Simulation summary

1. AgIrRu₆ (space group #123), neutral Ag vacancy defect, 32-atom cell, chemical potentials of the pure elements: r2SCAN+D3(BJ)-ATM defect formation energy 1.38 eV
2. Tl2HgGeBr6 (space group R3), Pb substituting for Tl (site 1 of 2), 1 in 6: PBEsol (remark: doubtful) net spin moment of the cell 0.108 μB, largest spin moment on one atom 0.033 μB